near-interfacial Si-site C in the SiO2/4H-SiC(11-20) system, d = 2.1 Å from interface 2 into a-SiO2, local coordination 4 × O by HSE (remark: one site in one model; shallow levels aren't counted; includes a wider rearrangement of the stack; its rebonding leaves an atom further out short of a bond; involves a charge that breaks a bond of the interface's own; its depth differs with its charge) -> trap charge state in equilibrium with E_F at E_v of 4H-SiC 2 e, thermodynamically stable charge state with the Fermi level at the 4H-SiC CBM -2 e